Computed values

LDA predicts that C7H11NO5 [P-1] (+2% uniaxial strain along [010], other dimensions held) has a theoretical VBM–CBM gap of 2.69 eV.
HSE06 predicts that RbAuS₂ [Cmcm, orthorhombic] has a V/N of 35.1 Å^3/atom.
r2SCAN gives GeHgS2 [P3m1] a ΔHf of -0.18 eV atom⁻¹.
PBEsol predicts that LaPo [Fm-3m] has a ΔHf of -1.25 eV atom⁻¹.
PBEsol gives NiAuPd₃Ga [P6̄m2, hexagonal] a D(E) averaged from about 0.2 eV below to about 0.2 eV above EF of 0.574 states/eV per atom.
B1WC gives BaMnOsO6 [P312] (spins up-up-down) a highest spin moment of any atom of 2.857 μ_B.
r2SCAN predicts that Ta₅Mn₃ [P4/mmm, tetragonal] ([001] axis strained by +2.25%, remaining dimensions unchanged) (remark: doubtful) has a strain-induced change in total energy of 9.182 meV atom⁻¹.
HSE06 gives Cd3HgS4 [Amm2] (+0.75% biaxial strain in the (010) plane) a longest Hg–X distance (X = first-shell neighbor) of 2.628 Å and a relative change in the (010) interplanar spacing of -0.904 %.
MACE-MPA-0 (machine-learned potential) predicts that Ga₂Al₃O₈ [C2/m, monoclinic] has a Voigt–Reuss–Hill shear modulus of 70.13 GPa, a VRH Young's modulus of 183.2 GPa, a Poisson's ratio (Voigt–Reuss–Hill average) of 0.306, a vL (polycrystal) of 7.549 km/s, a polycrystalline shear wave velocity of 3.992 km/s and a Debye temperature from elastic constants of 614.4 K.
LDA gives Ca5PdAg4 [P4/mmm] (+0.5% uniaxial strain along [100]) a theoretical VBM–CBM gap of 0.00 eV.
PBEsol predicts that TlPtBiO₆ [P312, trigonal] has a D(E) averaged from about 0.2 eV below to about 0.2 eV above EF of 0.188 states/eV per atom.
HSE06 predicts that MgBeZn₂Se₄ [Fmm2, orthorhombic] has a theoretical VBM–CBM gap of 3.15 eV.
PET-OMat-S (machine-learned potential) gives Ba₅In [P4/mmm, tetragonal] a V/N of 56.1 Å^3/atom.
r2SCAN gives Ti₂Ni₂In [P4/mbm, tetragonal] a V/N of 14.8 Å^3/atom.
PBEsol gives Ti3PbO [Cmcm] a crystal density of 8.041 g cm⁻³, a mean NN distance of 2.230 Å, an a-axis lattice constant of 3.206 Å, a b of 11.51 Å, a unit-cell edge length c of 8.209 Å and a ⟨d⟩ from the Ti site to its 2 NNs of 2.077 Å.
HSE06 predicts that HgMg₃S₄ [R3m, rhombohedral] (remark: doubtful: it includes the strain energy of another functional's geometry) has a ΔHf of -1.21 eV atom⁻¹.
HSE06 predicts that Hf3SnO8 [Cmmm] has a theoretical smallest direct gap of 3.726 eV.
r²SCAN+D3(BJ) predicts that Hf2VS4Te2 [Cm] has a ΔHf of -1.32 eV atom⁻¹.
GLLB-SC predicts that SiO₂ [Cc, monoclinic] has a theoretical VBM–CBM gap of 10.15 eV. When SiO2 (amorphous, fused silica) is measured, the band gap is 8.9 eV.
PET-OMAD-S+D3(BJ) (machine-learned potential) gives Ba2ZnWO6 [Fm-3m] a Voigt–Reuss–Hill shear modulus of 64.96 GPa, a VRH Young's modulus of 169.4 GPa, a Poisson's ratio (Voigt–Reuss–Hill average) of 0.304, a vL (polycrystal) of 5.391 km/s, a polycrystalline shear wave velocity of 2.862 km/s and a Debye temperature from elastic constants of 405.2 K.
SevenNet-0 (machine-learned potential) gives CdMg₃S₂Te₂ [R3m, rhombohedral] an elastic stiffness constant C44 of 12.15 GPa, a Poisson's ratio (Voigt–Reuss–Hill average) of 0.339, a vL (polycrystal) of 4.042 km/s, a polycrystalline shear wave velocity of 1.994 km/s and a Debye temperature from elastic constants of 217.4 K.
MEAM (force field) gives TiCo [Pm3̄m, cubic] (+1% (110) biaxial strain) a V/N of 12.6 Å^3/atom.
SOGGA gives MoIrCo₆ [P4/mmm, tetragonal] a ΔHf of 0.03 eV atom⁻¹.
r²SCAN0 gives MgBeZn₄S₆ [Cm, monoclinic] a theoretical VBM–CBM gap of 4.89 eV.